Rb2MoO4 (Pnma): calculated and measured properties

Density. In the lab it is 3.831 g/cm³ (II, orthorhombic, Pmcn setting, X-ray powder diffraction). Calculations give 3.84 g/cm³ with r2SCAN meta-GGA, 3.84 g/cm³ with DFT (PBEsol), 3.99 g/cm³ with r2SCAN+rVV10, 3.63 g/cm³ with HSE06 hybrid DFT and 3.83 g/cm³ with r2SCAN+U.